Simulation summary

HZO (Pc, #7), W(Hf)-Si(Hf) complex, compositionally ordered alloy; HSE (remark: some electrons of Si_Hf–W_Hf(-6) may be the host's own; Si_Hf–W_Hf(-6) may not be converged; the host may rearrange around Si_Hf–W_Hf(-6)); metastable transition level above valence band (-5/-6): 5.16 eV; metastable transition level below conduction band (-5/-6): 0.43 eV
baddeleyite-type hafnium dioxide, Mg(Hf)-Ca(Hf) complex; r²SCAN (remark: Ca_Hf–Mg_Hf(-4) may not be converged); metastable transition level above valence band (-3/-4): 1.22 eV